Computed values

With r2SCAN, we obtain for a Nb-on-W substitution in W3Ru (Pm-3n) (1 in 24) a substitution energy of -0.5 eV.
Calculations on the neutral As vacancy (next to 6 Ir and 3 Zr) in ZrIrAs (P31m) (27-atom cell, from the pure elements) with MACE-MPA-0 (machine-learned potential) yield a defect formation energy of 0.2 eV.
With MVS, we obtain for blue gold (AuIn2) a density of states within about 0.4 eV of the Fermi level of 0.319 states/eV per atom.
With r2SCAN, we obtain for a neutral Mo vacancy (next to 2 Mo and 6 V) in V3Mo5 (Im-3m) (32-atom cell) a mean outward shift of the defect site's first shell of neighbours of -0.031 Å and a largest shift of a host atom of 0.063 Å.
With HSE06, we obtain for ZnCdGaNO2 (P21) an energy of formation of -1.1 eV/atom.
Calculations on Li2MgZnN2 (R3m) with r2SCAN yield a mean electron mass of 0.22 m_e.
Calculations on a Lu-on-Sr substitution in tetragonal strontium hafnate (1 in 6) with r2SCAN yield a theoretical widest gap near the Fermi level of 4.856 eV and a theoretical gap between filled and empty levels of 0.000 eV. As measured, undoped SrHfO3 (cubic perovskite, Pm-3m) has a band gap of 6.1 eV.
Calculations on an As-on-Ge substitution in Au3Cu2Ge (P4/mmm) (1 in 4) with r2SCAN (remark: doubtful) yield a substitution energy of 0.2 eV.
Calculations on the (11-20) surface plane of YAlCO (P63mc) (8.6 Å film) with N12-SX yield a theoretical smallest direct gap of 2.066 eV.
With r2SCAN+SOC, we obtain for a Cl-on-B substitution in SrPt2B (P3212) (1 in 9) (remark: doubtful: it includes the strain energy of another functional's geometry) a substitution energy of 0.5 eV.
Calculations on neutral Ga on the Sb site (site 1 of 4) in Ga2AlSb3 (Pmm2) (24-atom cell, from the pure elements) with PBEsol yield a defect formation energy of 1.4 eV.
Calculations on the (101) surface plane of La2Rh2Pd (P4/mbm) (5.1 Å film) with HSE06 yield a theoretical band gap of 0.0 eV.
Calculations on the (101) surface plane of CaNi2Cu4 (I4/mmm) (7.6 Å film) with r2SCAN yield a mean distance to the nearest neighbour of 2.410 Å, a distance between the film's outermost nuclei of 5.968 Å and a shortest distance between two atoms of 2.328 Å.
Calculations on Ba6RhPd2Au (R3) with r2SCAN yield a lattice constant a of 7.928 Å and a lattice constant c of 21.56 Å.
Calculations on a W-on-Nb substitution in NbMoRu6 (P4/mmm) (1 in 4) with r2SCAN yield a lattice constant a of 3.845 Å, a lattice constant c of 7.690 Å, a mean distance from the doped site to its 12 nearest neighbours of 2.710 Å and a change in volume per atom of -0.400 %.
Calculations on the (10-11) surface plane of hexagonal close-packed ruthenium (4.1 Å film) with LDA yield a work function of 5.3 eV. As measured, Ru (hexagonal close packed, P63/mmc) has a work function of 4.71 eV.